Simulation summary

* MnGaAl3 (Imma): GGA-PBEsol E_form -0.1 eV per atom